* gas-phase dissociation GaMe(hfac) → GaMe + hfac, hfac: hexafluoroacetylacetonato: r2SCAN-D4//ωB97X-D3(BJ) (remark: not checked against measurements) bond dissociation energy at 0 K 3.51 eV
* [WO₂(HPO₄)(OH)(H₂O)₂]− in water, distorted octahedral, singlet, ligand bound by 1 phosphoryl O, protonated at phosphoryl O; ligand, in any protonation state: phosphate: ωB97M-V/SMD//B3LYP-D4 with no outer waters Wiberg bond order from W to the ligand's phosphoryl O 0.63, tungsten–oxo Wiberg bond order (WBO) 1.66, Wiberg bond index (WBI) between W and the hydroxo ligand 0.79, smallest W–O(water) Wiberg bond index (WBI) 0.21, highest Wiberg bond index (WBI) between W and a coordinated water molecule 0.24
* an isolated pair of neutral Li and F atoms, lowest electronic state found, head-on collision, by centre-of-mass energy: scalar-relativistic ωB97M-V (remark: not checked against measurements) internuclear separation at closest approach for E = 1000 eV 0.1642 Å, internuclear separation at closest approach for E = 3000 eV 0.0810 Å
* amorphous HfO₂ with 6.7 OH/nm², reaction O-H* + Hf(NMe2)4 → O-Hf(NMe2)3* + HNMe2 (Hf(NMe2)4 = tetrakis(dimethylamido)hafnium) at a full inhibitor layer of bis(dimethylamino)dimethylsilane (bound by SiMe2(NMe2)2 + H* → SiC4H12N* + C2H7N; 1.7 per nm²), less one molecule per cell,, 1.19 nm² surface unit cell, gas-phase pressure of 10 Pa: transition-state theory on optB88-vdW//r2SCAN+rVV10 (remark: not checked against measurements; one patch of a glass that a learned potential made; other bonds change too; with estimated vibrations) log10(r_net / s⁻¹) per site at 150 °C, competing reactions neglected 4.1, log10(r_net / s⁻¹) per site at 250 °C, competing reactions neglected 4.1, log10(r_net / s⁻¹) per site at 350 °C, competing reactions neglected 4.0